Computed values

BeNaN (Cmce, #64)
functional: r2SCAN+rVV10
magnetization M: 0.0 μ_B/atom

TiCl3 (C2/c)
functional: r2SCAN+U+rVV10
theoretical density: 2.88 g/cm^3
E_hull (compound itself excluded from the hull): 59 meV atom⁻¹
measured: TiCl3 (hexagonal): density = 2.64 g/cm³ (298 K)